First-principles data

a free-standing (001) film of 6 cation layers cut from polar orthorhombic (Pca21) HfO2, polar axis c, 1×2 cell, with 2 × (OH⁻ added on the positive face and H⁺ added on the negative face), doped with 2 Lu for Hf and 1 O vacancy per 52 Å² cell, dopants in the outermost cation layer at the polarization's negative face
functional: PBEsol on r2SCAN+rVV10 geometries
remark: the same calculation in r2SCAN+rVV10 missed its lab check; includes a rearrangement of a face with the dopants in the middle
segregation energy per Lu atom from the film center, negative if favored: -0.127 eV per Lu